With Tersoff (force field), we obtain for zinc-blende SiGe a Voigt–Reuss–Hill shear modulus of 56.96 GPa, an E_Hill of 140.1 GPa and an energy relative to the P3m1 phase of -0.28 meV/atom.

Calculations on Al4PAs3 [Pmm2, orthorhombic] (on the lattice of Ga4PAs3) with PET-MAD-S 1.6 (machine-learned potential) yield a Voigt–Reuss–Hill shear modulus of 41.86 GPa, an E_Hill of 105.3 GPa, a Poisson's ratio νH in the Hill approximation of 0.257, a longitudinal wave velocity of the polycrystalline aggregate of 6.133 km/s, a vt (polycrystal) of 3.505 km/s and a Debye temperature from elastic constants of 412.9 K.